First-principles data

r2SCAN run on thenardite-type cadmium orthosilicate finished: upper limit of the phonon spectrum = 975 1/cm, highest zone-centre LO frequency = 971 1/cm, ⟨ωph⟩ = 381 1/cm, Debye temperature from the mean phonon frequency = 730 K, largest phonon band gap = 254 1/cm, zero-point energy = 70.8 meV per atom
r2SCAN+SOC run on Zn₂Al₂S₅ [P2₁], mobile electrons finished: S (900 K, doping 1e+18 cm⁻³) = -588 μV/K, S (900 K, doping 1e+19 cm⁻³) = -396 μV/K, S (900 K, doping 1e+20 cm⁻³) = -237 μV/K, S (900 K, doping 1e+21 cm⁻³) = -116 μV/K
r2SCAN+rVV10 run on Pt2SnS6 [C2/m] finished: u_rms(Pt) along a at 298 K = 0.085 angstrom, √⟨u_b²⟩ of Pt at 298 K = 0.059 angstrom, rms thermal displacement of Pt atoms parallel to c at 298 K = 0.073 angstrom, u_rms(Sn) along a at 298 K = 0.117 angstrom, √⟨u_b²⟩ of Sn at 298 K = 0.071 angstrom, rms thermal displacement of Sn atoms parallel to c at 298 K = 0.088 angstrom
r2SCAN run on Na₂MgGeO₄ [Pc], temperature: 600 K finished: grain-interior phonon thermal conductivity parallel to a at 100 nm grain size = 2.9 W/(m K), lattice thermal conductivity along the b axis within a single 100 nm grain = 2.5 W/(m K), lattice thermal conductivity κL of an individual 100 nm crystallite along the c axis = 3.3 W/(m K)